ZrSe3 (Cmcm); r2SCAN+rVV10 (remark: elastically unstable); elastic constant (C11) 99.4 GPa; elastic constant (C12) 7.7 GPa; elastic constant (C13) 17.6 GPa; elastic constant (C22) 47.0 GPa; elastic constant (C23) 15.2 GPa; elastic constant (C33) 130 GPa
Mn₂AuN (#11); DFT (r2SCAN); elastic constant (C46) 4.2 GPa
Sr₂MnGaS₅ (#1); DFT (r2SCAN); elastic constant (C24) 0.0 GPa; elastic constant (C25) 4.7 GPa; elastic constant (C26) 0.0 GPa; elastic constant (C34) 0.0 GPa; elastic constant (C35) -2.6 GPa; elastic constant (C36) 0.0 GPa
NaW2O5(AsO4) (P212121); DFT (r2SCAN); elastic constant (C44) 53.6 GPa; elastic constant (C55) 55.2 GPa; elastic constant (C66) 49.0 GPa